Calculated properties

Formula, Symmetry, System, Theory, Remark, Result
hydroxylated monoclinic HfO2 (001) facet with 7.6 μ-OH groups per nm², -, "surface O atom (bonded to H and 2 Hf; 0.2 Å below the adsorbate-free surface's top heavy atom) beside reacted NF3 (split into NO (with O from the slab, on O) and 3 × F (on Hf)), adsorbate coverage of 0.95 per nm²", r2SCAN ΔSCF on r2SCAN+rVV10 geometries, "its lab check passed, but had no case like this; other products may be lower", "binding energy E_b of the oxygen 1s level with respect to the vacuum level of the surface without adsorbates (calibrated to one measured line) 537.52 eV; oxygen 1s core-electron binding energy shift (ΔCEBE) from the same level in the substrate 2.22 eV; O 1s core-level shift excluding final-state screening, relative to the same line of the substrate 1.01 eV; O 1s core-level shift from the substrate line (final-state part only) 1.21 eV"
a-In–Ga–Zn–O with cation ratio In:Ga:Zn = 2:1:2, -, "O atom (bonded to 2 Ga and 1 Zn at 1.84 to 1.93 Å), pristine, quenched model 6", HSE06 on r2SCAN geometries, such values missed their lab check; a learned potential made the glass, NQCC C_Q for ¹⁷O 4.90 MHz
layered hexagonal (held flat) ZnO with Na on 16.7% of the cation sites and In on 16.7% of the cation sites, -, "stress-free, one quasi-random Zn32Na8In8O48 cell", r2SCAN+rVV10, -, Zn effective coordination number 4.2; average bond length l_av of Zn 2.030 Å; Na effective coordination number 4.9; average bond length l_av of Na 2.242 Å; In effective coordination number 4.8; average bond length l_av of In 2.113 Å
third transition state in the aqueous cleavage of the Si-Si bond of Si(SiH3)(SnH3)(OH)-SiH3 (a cluster model of SiGeSn) by HF2⁻, -, "3 further explicit waters, etchant at 1 mol/L, associative path; at this point: H transfer", ωB97M-V/SMD//B3LYP-D4, -, intrinsic atomic orbital partial charge on the central silicon atom 1.04 e; q_IAO(leaving Si) -0.15 e
anatase (TiO2), -, "aluminum-fluorine pair (AlTi–FO), charge +1, spin 1/2, about C1 symmetry, nucleus: O with 1 Al at 1.94 Å and 2 Ti at 2.07 to 2.28 Å, with the most spin", HSE06, "a lower, rearranged state exists", PAW-sphere p spin population of the atom 0.707 electrons
W, Im-3m, "ordered alloy with bismuth at a site fraction x = 1/16 on the tungsten sublattice, W15Bi cell in Pm-3m, no net charge, uniaxial-stress tension in [100], other stress components zero", r2SCAN, -, "d(W–W) (most elongated W–W bond, tensile strain ε = 12.5%) 3.757 Å; d(W–W) (most elongated W–W bond, tensile strain ε = 15%) 3.860 Å; d(W–W) (most elongated W–W bond, tensile strain ε = 17.5%) 3.963 Å; d(W–W) (most elongated W–W bond, tensile strain ε = 20%) 4.026 Å"
N/Ag(100) (single adatom), -, -, r2SCAN+rVV10, -, "distance to the closest Ag atom at the transition state for the easiest surface hop 2.03 Å; adatom height at the transition state of the easiest hop, relative to the clean surface's outermost atom -0.38 Å; Bader charge at the transition state of the lowest-barrier hop -0.95 e; magnitude of the Hirshfeld atomic spin population N↑ − N↓ of the adatom at the easiest hop's saddle point 0.00 μ_B"
bulk MgF2, P42/mnm, etch reaction MgF2(s) + Hacnac(g) → MgF(acnac)(g) + HF(g) (acnac = 4-iminopent-2-en-2-olate), rev-vdW-DF2//r2SCAN+rVV10, only r2SCAN+rVV10 has a lab check's verdict, energy of the overall reaction per atom removed 3.29 eV
(010)-oriented monoclinic ZrO2 between two (001)-oriented TiN electrodes with O added at an areal density of 5.5 nm⁻², -, "Ti atom (bonded to 1 O at 1.83 Å, 4 N at 1.95 to 2.23 Å and 1 F at 2.36 Å; bonded to the added F; in the electrode's outer plane) at F on N's site (in the electrode's outer plane) in a stack", PBEsol ΔSCF on r2SCAN geometries, atoms' shifts narrowly missed their lab check; one small model of the interface, "Ti 2p3/2 BE (vs. E_F, calibrated to one measured line) 456.04 eV; Ti 2p core-level shift relative to the mean binding energy inside the defect-free electrode 0.55 eV; Ti 2p binding energy shift due to initial-state effects, relative to the line averaged over the electrode interior before the defect is introduced 0.28 eV; Ti 2p CLS, final-state part (ref. electrode interior mean, no defect) 0.27 eV"
reaction Ti(CH3CH(CH3)O)* → Ti(CH3CH(CH2)O)* + H* on Si/Ti-terminated C54-TiSi2(131) (axes a < b < c), -, -, harmonic transition-state theory on rev-vdW-DF2, "this method missed its lab check on barriers; the barrier may be too low, as DFT didn't follow the whole path", "log₁₀ of the forward rate constant k_f (s⁻¹) at 200 °C 7.6; log₁₀ of the forward rate constant k_f (s⁻¹) at 300 °C 8.4; log₁₀ of the forward rate constant k_f (s⁻¹) at 400 °C 9.0; log10 of the site-normalized backward rate constant in s⁻¹ at unit coverages, 300 °C 10.6"
monoclinic Al8Mo3, C2/m, "carbon-vacancy pair (C_i–V_Al), vacant Al 4i site, closest neighbor Al (2.65 Å), cell angle β = 101°", LAK + defect scattering theory, "not checked against measurements; only the initial slope, as a whole at.% may add far less; may not be converged with the cell's size", orientationally averaged specific residual resistivity (dilute limit) 1340 μΩ cm per at.%
low-cristobalite SiO2 (101) facet terminated by single silanols at 4.9/nm², -, "C atom (bonded to 3 H and C; one of 3 alike) of intact adsorbed Sc(MeCp)3, adsorbate coverage of 0.61 per nm²", PBEsol ΔSCF on r2SCAN+rVV10 geometries, "its lab check passed, but had no case like this; partly dissociated, with a bond stretched by over 18%", binding energy E_b of the carbon 1s level with respect to the vacuum level of the surface without adsorbates (calibrated to one measured line) 290.06 eV
the aqueous oxidation of the Ge-H bond of Ge(SiH3)3-H (a cluster model of SiGe) by peracetic acid with HF, -, "3 further explicit waters, etchant at 1 mol/L, its parts already together, one-step oxidation", LC-ωPBE-D3(BJ)/SMD//B3LYP-D4, "this method missed its lab check; the change with temperature is unreliable; B3LYP-D4 and ωB97M-V disagree, so the saddle may be misplaced; ωB97M-V's barriers for Ge and SiGe are far above those from measured etch rates", log10 of the pseudo-first-order Eyring rate constant per bond in s⁻¹ at 80 °C and 1 mol/L preassociated etchant -10.0
reaction Al(CH2CHCH2)(N(CH3)2)* → Al(N(CH3)2)* + CH2CHCH2* on Al-terminated NiAl(100), -, -, RPBE//rev-vdW-DF2, this method puts whole depositions too far uphill, reaction energy for separately adsorbed reactants and products -0.46 eV
polar orthorhombic (Pca21) HfO2 with Ti on 12.5% of the cation sites, -, "clamped to the polar phase's (001) plane at 0% biaxial strain, in its own lowest orientation, one quasi-random Hf28Ti4O64 cell", PBEsol, not checked against measurements, shortest pseudocubic lattice parameter 4.977 Å; intermediate pseudocubic lattice constant 5.015 Å; longest pseudocubic lattice parameter 5.208 Å
CHCCCHCHO(ads) on Ir(100), -, -, rev-vdW-DF2, -, "shortest C-Ir distance (adsorbate C, surface Ir) 2.03 Å; shortest O-Ir distance (adsorbate O, surface Ir) 2.00 Å; d_max(C-H) within the adsorbate 1.10 Å; maximum C–C bond distance in the adsorbate 1.50 Å; length of the C–O bond in the adsorbed state 1.37 Å"
h-BN, P63/mmc, "N on B's site next to a vacancy of B, at the measured lattice, charge 0, spin 1/2, about Cs symmetry, nucleus: B with 3 N at 1.39 to 1.49 Å, 1.39 Å from the atom with the most spin", PBEsol on HSE06 geometries, -, isotropic hyperfine parameter a for ¹¹B 11.0 MHz; A_dip(¹¹B) (A∥ = A_iso + 2A_dip) 5.44 MHz; ¹¹B quadrupolar coupling constant C_Q 3.12 MHz; N↑ − N↓ in the atom's Voronoi cell 0.016 electrons
Al2O3/In0.5Ga0.5As(110), -, Ga atom (bonded to 1 F at 1.92 Å and 3 As at 2.43 to 2.57 Å; bonded to the added F; 1.4 Å into the In0.5Ga0.5As from the interface) at an As dangling bond (backed by two Ga and one In) with added F (charge -2; 1.7 Å into the In0.5Ga0.5As from the interface) in a stack, PBEsol ΔSCF on HSE06 geometries, atoms' shifts narrowly missed their lab check; one small model of the interface; the alloy is an ordered stand-in; the passivant doesn't stay bonded at the defect; the defect has rebonded away from its first site, "Ga 2p binding energy shift with respect to the same atom without the defect -0.93 eV; Ga 2p binding-energy shift excluding final-state screening, vs. the same atom with no defect -1.09 eV; Ga 2p ΔBE, final-state part (with defect minus without, same atom) 0.16 eV"
the reaction HCOOH* → HCOO* + H* on Ru(0001) precovered with 5.9 O per nm², -, 1.02 nm² cell, harmonic transition-state theory on rev-vdW-DF2, this method missed its lab check on clean surfaces' barriers; any barrier to entering the layer is left out, "log10(reaction probability per collision from the gas) at 300 °C, site blocking by the layer ignored 0.0"
the reaction AlCl* → Al* + Cl* on Rh(100), -, -, r2SCAN+rVV10//rev-vdW-DF2, the same calculation in rev-vdW-DF2 missed its lab check, "E_TS − E_IS, with the adsorbed reactant as initial state 0.74 eV; apparent activation energy relative to the gas-phase reactant -3.64 eV"
cubic MgO, Fm-3m, "sulfur-vacancy pair (SO–VO), most stable configuration on the diffusion path", r2SCAN, a rival form or path lies close; not checked against measurements, relaxation volume in charge state 0 19.0 Å^3
alpha-Ge, -, "interstitial iron (Fe_i), spin-3/2 defect with charge +1, symmetry close to C3v, in the experimental host lattice", HSE06, -, sum of Fe atomic spin populations 2.87 electrons; sum of Ge atomic spin populations 0.13 electrons
4H-SiC, P63mc, "interstitial Ag, 4H polytype, charge +1, atom: Ag with 6 C at 2.11 to 2.52 Å and 6 Si at 2.26 to 2.45 Å, part of the defect", r2SCAN ΔSCF, "such values missed their lab check, which had only other elements", Ag 3d core-level binding energy shift relative to substitutional Ag on the Si site in charge state -3 4.14 eV; initial-state contribution to the Ag 3d core-level shift relative to substitutional Ag on the Si site in charge state -3 3.87 eV; final-state contribution to the Ag 3d core-level shift relative to Ag on the Si site in charge state -3 0.27 eV
cubic MgZn3Se4, P-43m, "tungsten replacing magnesium (WMg), ordered phase of the alloy", HSE06, -, ZPL energy for hole capture by the +1 charge state 1.40 eV; lattice relaxation energy for hole capture by the +1 charge state 0.47 eV; mean phonon energy ħω for hole capture at q = +1 22 meV; lower bound on the Huang–Rhys factor S for hole capture in charge state +1 21.5; classical activation barrier to radiationless hole capture at a centre of charge +1 0.47 eV; emission maximum assuming radiative hole capture by a center of charge +1 0.94 eV
the second transition state in the aqueous cleavage of the Si-C bond of Si(OH)2F-CH3 (a cluster model of a low-k organosilicate) by water (helped by ethylenediamine), -, "3 further explicit waters, etchant at 1 mol/L, associative path; at this point: Si-C breaks and 2 H transfers", B3LYP-D4/C-PCM, -, Si–C(leaving group) distance 2.640 Å; modulus of the imaginary frequency ω_i 936 cm⁻¹
"aqueous conversion of [ReO3(H2PO4)(H2O)2] (distorted octahedral, singlet, ligand bound by 1 phosphoryl O, protonated at phosphoryl O ×2) to [ReO3(H3PO4)(OH)] (trigonal bipyramidal, singlet, ligand bound by 1 phosphoryl O, protonated at phosphoryl O ×3)", -, "balanced by liquid water; ligand, in any protonation state: phosphate", r2SCAN-D4/SMD//B3LYP-D4 with no outer waters, not checked against measurements, ΔG°(25 °C) 0.2 kJ/mol
non-crystalline In-Zn oxide of metal composition In:Zn = 1:2, -, "O atom (bonded to 4 In; 3.83 Å from the defect) at an O vacancy with one H 2.9 Å away (charge -1; as H on metal; the missing O was bonded to 1 In and 3 Zn; the metals nearest to the vacant site are Zn at 1.5 Å, Zn at 1.6 Å, Zn at 1.9 Å, In at 2.7 Å and In at 2.9 Å)", r2SCAN, "such values missed their lab check; a learned potential made the glass; metals trap two of the electrons, and in HSE06 such forms are almost never as stable as charge +1", NQCC C_Q for ¹⁷O -0.79 MHz; quadrupolar asymmetry parameter η_Q 0.41
Mo(OH)Cl4(a) → MoCl4(a) + OH(a) at the Si-terminated Mo5Si3(110) surface, -, -, harmonic transition-state theory on optB88-vdW//rev-vdW-DF2, the same calculation in rev-vdW-DF2 missed its lab check on barriers; a bond is so stretched that an adsorbate may be little more than its pieces, "log10 of the site-normalized backward rate constant in s⁻¹ at unit coverages, 300 °C 6.3"
an O vacancy near the interface of HfO2/SiO2 on Si(001), -, "3.6 Å into the amorphous HfO2 from interface 3, the second interface of SiO2 with HfO2, at a site bonded to 3 Hf", HISS, one site in one model; a metastable level in HSE06; not converged with the cell's size; a lower structure may be missing; the same calculation in HSE06 missed its lab check, +2/+1 CTL with respect to the VBM of Si 0.71 eV
the reaction Pt(CH3)3(Cp)* + O* → Pt(cyclo[CCHCHCHCH])(CH3)3* + OH* on Pt(111), -, -, r2SCAN+rVV10//rev-vdW-DF2, "this method puts whole depositions too far uphill; an adsorbate's ring lies on the surface, and has nearly left its metal; a pose with a barely broken bond is lower", reaction energy for separately adsorbed reactants and products -1.78 eV
[Co(SiH3)(CO)]⁺ in a rearranged structure → Co(CO) + [SiH3]⁺ (gas phase), -, -, ωB97M-V//ωB97X-D3(BJ), not checked against measurements; spin-contaminated, dissociation energy at 0 K 3.26 eV
a-In–Ga–Zn–O with cation ratio In:Ga:Zn = 2:1:1, -, H on metal at an O vacancy holding two H (charge +2), r2SCAN, "such values missed their lab check, which had only other elements; a learned potential made the glass; some sites include a lasting rearrangement of the glass", "avg. absolute ²H QCC (C_Q, 8 sites) 0.049 MHz; ²H C_Q magnitude (min. of 8 sites) 0.027 MHz; magnitude of the ²H NQCC C_Q, highest of 8 sites 0.084 MHz; ²H NQCC (C_Q) magnitude scatter (1σ, N = 8 sites) 0.024 MHz"